Calculations on monoclinic O6Sr2TiZr (#12) with SOGGA yield an effective mass of electrons of 0.69 m₀.
With HSE06 hybrid DFT, we obtain for rhombohedral Nb3Ta2Ti (#166) (remark: without LO-TO splitting) a highest Γ-point phonon frequency of 358 1/cm.
In experiments on unstrained K (Im-3m), the plasma energy is 3.9 eV and the plasma energy is 3.94 eV (from optical plasma edge, core polarisation neglected). In experiments on unstrained K (bcc, Im-3m), the plasma energy is 3.72 eV (optical). Calculations on bcc K (-1% (001) biaxial strain) with r2SCAN meta-GGA yield a DOS near E_F (about ±0.2 eV) of 0.707 states/eV per atom, a ⟨v_F⟩ of 8.889 10⁵ m/s, a direction-averaged ω_p of 4.248 eV, an in-plane Drude plasma frequency of 4.250 eV, an intraband plasma energy for polarisation parallel to the c axis of 4.245 eV and a product of resistivity and electron mean free path, averaged over directions of 22.86 10⁻¹⁶ Ω m².
Calculations on hexagonal AgCuSn (#187) (at the lattice parameters of AgCuGa) with HSE06 hybrid DFT yield a calculated bandgap of 0.00 eV.
Calculations on trigonal ClO6PtRb (#149) (+0.5% strain applied along the [0001] axis) with HSE06 hybrid DFT yield a calculated bandgap of 3.27 eV.
Calculations on monoclinic BrI2InPb (#8) with DFT (PBEsol) yield a cell volume per atom of 39.1 Å3/atom.
Calculations on orthorhombic AgAlSSe (#24) with PET-MAD-S 1.6 (machine-learned potential) yield a ΔH_f of -0.83 eV per atom.
With DFT (PBEsol), we obtain for rhombohedral AgLaO2 (#166) a calculated bandgap of 2.97 eV.